1. SiH3 adsorbed on F-precovered Ru(0001) with 11.8 F atoms per nm², periodic surface cell of 1.02 square nanometres: RPBE//rev-vdW-DF2 (remark: the same calculation in rev-vdW-DF2 missed its lab check on clean surfaces; an adsorbed state may be short-lived) formation energy referenced to gas-phase SiH4 and H2 -0.18 eV, change in adsorption energy relative to the clean surface (positive = weaker binding) 1.78 eV
2. hydroxylated monoclinic ZrO2(-111) surface (4.5 bridging OH/nm²), S atom (bonded to H and C, and to Zr of the surface; donating an H bond to O) of intact adsorbed MeSH, surface concentration Γ = 0.75 nm⁻²: r²SCAN+rVV10 (remark: at best metastable, as a reacted form is lower) S–H bond length 1.35 angstrom, S–C bond length 1.81 angstrom, adsorbate–substrate bond distance d(S–Zr) 2.85 angstrom, hydrogen-bond distance from the donated H to the O acceptor 2.20 angstrom, perpendicular height above the outermost heavy atom of the adsorbate-free substrate 1.2 angstrom